First-principles data

Q: What does optB88-vdW//r2SCAN+rVV10 give for the reaction Ru(tmm)(CO)3 → Ru(tmm)(CO)2* + CO (Ru(tmm)(CO)3 = tricarbonyl(trimethylenemethane)ruthenium) at a full inhibitor layer of CF3COOH (bound by CF3COOH + OH* → C2O2F3* + H2O; 3.4 per nm²) on a-SiO2 with an OH site density of 4.1 sites/nm² (supercell area of 1.45 nm²) (remark: not checked against measurements; one patch of a glass that a learned potential made; the slab has a lower form)?
A: The ΔE, separated reactants → adsorbed products is 1.15 eV.

Task: estimate the rev-vdW-DF2 result for the reaction cyclo[CCCH(O)CHCH]* → CHCHCCCHO* on Mo(321) (remark: not checked against measurements).
Answer: reaction energy relative to isolated adsorbed species, without coadsorbate interactions -0.41 eV

Task: estimate the RPBE//rev-vdW-DF2 result for the reaction H2* → 2 H* on Al/Sc-terminated Al3Sc(111) precovered with 13.8 N per nm² (A = 1.16 nm²) (remark: not checked against measurements; the surface itself rearranges; the layer rearranges into a lower form than its reference; the layer is metastable).
Answer: reaction energy relative to isolated adsorbed species, without coadsorbate interactions -1.21 eV

Task: estimate the HSE06-D3(BJ)//r2SCAN+rVV10 result for the reaction Mg (adatom) + In (top layer) → Mg (top layer) + In (adatom) (an adatom's exchange into the top layer) on bare InN(11-20) (surface supercell of 1.40 nm²) (remark: not checked against measurements).
Answer: reaction energy -1.18 eV

Q: What does rev-vdW-DF2 give for the reaction Ru(C2H5)* → Ru(C2H4)* + H* on Ru(10-15) (remark: this method puts whole depositions too far uphill)?
A: The reaction energy relative to isolated adsorbed species, without coadsorbate interactions is -0.39 eV.

Q: What does rev-vdW-DF2 give for CoH(PF3)4(a) → Co(PF3)4(a) + H(a) on the Si-terminated (111) face of CoSi2 (remark: this method puts whole depositions too far uphill; the surface itself rearranges)?
A: The reaction energy relative to isolated adsorbed species, without coadsorbate interactions is 0.26 eV.

Task: estimate the r2SCAN+rVV10 result for the reaction EtI → I* + C2H5* (EtI = iodoethane) on clean (111) surface of copper (supercell area of 0.88 nm²) (remark: not checked against measurements).
Answer: ΔE, separated reactants → adsorbed products -1.85 eV

Q: What does rev-vdW-DF2 give for the reaction Ti(CH3CH(CH2)CH3)(CH3)Cl2* → Ti(CH3)Cl2* + CH3CH(CH2)CH3* on Al-terminated Al3Ti(110) (remark: this method puts whole depositions too far uphill)?
A: The reaction energy relative to isolated adsorbed species, without coadsorbate interactions is 0.23 eV.